First-principles data

r2SCAN+D3(BJ) run on Pt1 S6 Se2 Sn3 in P3m1 finished: average volume per atom = 22.8 Å³/atom
PBEsol run on cubic potassium metaniobate, +3% [001] uniaxial strain, lateral dimensions fixed finished: theoretical bandgap energy = 1.43 eV
LDA run on L12 Pt3In, uniaxially strained by -1.6% along [110] finished: theoretical bandgap energy = 0.00 eV [measured: unstrained Pt3In (Cu3Au type, Pm-3m): band gap 0 eV (a metal, no gap)]
WC run on F6 Hg1 Pt1 in R-3 finished: hole eff. mass (directional harmonic avg.) = 2.824 m_0
HSE06 run on cubic perovskite TlNiF3 in Pm-3m, +2% biaxial strain in the (110) plane, other dimensions held (remark: doubtful: the result may have an error that comes from the set-up or the analysis) finished: maximum atom-resolved spin moment = 1.808 Bohr magnetons
revTPSS run on Pt8Al in I4/mmm finished: mean density of states in a window of roughly ±0.2 eV centred on EF = 0.899 states/eV per atom
r2SCAN run on Ni1 Zn7 in Fm-3m, (111) in-plane biaxial strain of -2.4% finished: average volume per atom = 12.9 Å³/atom
HSE06 run on Cu1 In2 Ni2 in P3m1 finished: bulk modulus B0 = 110 GPa
PBEsol run on MnFe8Co3Pd4 in P4mm finished: theoretical density = 9.517 g/cc, mean nearest-neighbor separation = 2.487 Å, a-axis lattice constant = 2.686 Å, unit-cell edge length c = 26.70 Å, mean Pd-site bond distance (CN = 12) = 2.661 Å
HSE06 run on V7Ir in I4/mmm (remark: without LO-TO splitting) finished: highest Γ-point phonon frequency = 332 cm-1
HISS+SOC run on Cd3 Pb1 S2 Te2 in R3m finished: average volume per atom = 31.6 Å³/atom
HSE06+D3 run on C8H6Se2 in P21/c, at 1 GPa (remark: doubtful: two programs disagree under rVV10) finished: a-axis lattice constant = 9.279 Å, lattice parameter b = 5.670 Å, unit-cell edge length c = 7.681 Å
PBEsol+DMFT run on Ge1 O4 Ti1 in I-4 finished: maximum PM-phase persistent d-shell moment = 0.000 Bohr magnetons, maximum short-time (τ = 0) d-shell moment = 1.207 Bohr magnetons
r2SCAN run on Fe2 Ga4 Sc1 in I4/mmm, at 2 gigapascals finished: mean density of states in a window of roughly ±0.2 eV centred on EF = 0.391 states/eV per atom, spin polarization around the Fermi energy = -26.55 %, maximum atom-resolved spin moment = 2.361 Bohr magnetons
HSE06 run on As1 Bi1 La2 in P4/mmm, at 2 gigapascals finished: mean density of states in a window of roughly ±0.2 eV centred on EF = 0.057 states/eV per atom
SCAN+rVV10 run on Al1 In2 P3 in C2/m, (001) in-plane biaxial strain of +2.25% finished: reflectivity at 589 nm = 52.06 %, refractive index at 589 nm = 3.888, optical constant k at λ = 589 nm = 2.924, refractive index at 193 nm = 1.044, optical constant k at λ = 193 nm = 2.468